First-principles data

| Compound | Space group | Functional | Theoretical energy band gap [eV] |
|---|---|---|---|
| Sc$_{6}$GaSi$_{2}$ | No. 189 | DFT-r2SCAN | 0.0 |
| ordered W$_{0.25}$Mo$_{0.75}$Se$_{2}$ | No. 187 | DFT-HSE06 | 1.4 |